* wurtzite GaN [P63mc], Ca on Ga's site next to a vacancy of N, charge +1, spin 1/2, about Cs symmetry: PBEsol on HSE06 geometries net unpaired spin on all calcium atoms combined 0.12 electrons, net unpaired spin on all gallium atoms combined 0.52 electrons, net unpaired spin on all nitrogen atoms combined 0.36 electrons